First-principles data

According to r²SCAN on r²SCAN+rVV10 geometries, intact adsorbed iPrOH on pristine α-Al2O3(0001) (adsorption density 0.73 nm⁻²) has a vacuum level with the adsorbate relative to that of the adsorbate-free surface of -0.67 eV.

According to r²SCAN on r²SCAN+rVV10 geometries, intact adsorbed (2,4-dimethylpentadienyl)(ethylcyclopentadienyl)ruthenium on dried amorphous SiO2 surface with strained, exposed Si and a free OH density of 1.4 nm⁻² (adsorption density 0.69 nm⁻²) (remark: one small patch, and a learned potential made the glass; the surface is metastable, as it has a lower form) has a vacuum level with the adsorbate relative to that of the adsorbate-free surface of -1.99 eV.

At the r²SCAN on r²SCAN+rVV10 geometries level, reacted ClF3 (split into Cl (on Si) and 3 × F (on Si)) on Si(100)-(2×1), with one OH and one H on each dimer, and every OH on the same side of the row (coverage 0.85 per nm²) (remark: other products may be lower) shows a vacuum level with the adsorbate relative to that of the adsorbate-free surface of 0.56 eV.

At the r²SCAN on r²SCAN+rVV10 geometries level, intact adsorbed EtSH on clean (-111)-oriented monoclinic HfO2 surface (adsorption density 0.76 nm⁻²) (remark: at best metastable, as a reacted form is lower) shows a vacuum level with the adsorbate relative to that of the adsorbate-free surface of -0.34 eV.

According to r²SCAN on r²SCAN+rVV10 geometries, reacted TaCl5 (split into Cl4Ta (on In and O) and Cl (on Ga)) on amorphous InGaZnO4 with 6.9 OH per nm² (coverage 0.86 per nm²) (remark: one small patch, and a learned potential made the glass; the surface is metastable, as it has a lower form; other products may be lower) has a vacuum level with the adsorbate relative to that of the adsorbate-free surface of 1.25 eV.

According to r²SCAN on r²SCAN+rVV10 geometries, reacted acetic acid (split into C2H3O (on N and Si) and OH (on Si)) on beta-Si3N4 (0001) (clean surface) (adsorption density 0.67 nm⁻²) (remark: the surface is metastable, as it has a lower form; other products may be lower) has a vacuum level with the adsorbate relative to that of the adsorbate-free surface of -0.40 eV.

According to r²SCAN on r²SCAN+rVV10 geometries, intact adsorbed acetic acid on clean AlN(10-10) slab (adsorption density 1.08 nm⁻²) (remark: at best metastable, as a reacted form is lower) has a vacuum level with the adsorbate relative to that of the adsorbate-free surface of 0.72 eV.

According to r²SCAN on r²SCAN+rVV10 geometries, intact adsorbed HfCp(NMe2)3 on bare monoclinic ZrO2(-111) (coverage 0.75 per nm²) has a vacuum level with the adsorbate relative to that of the adsorbate-free surface of -0.58 eV.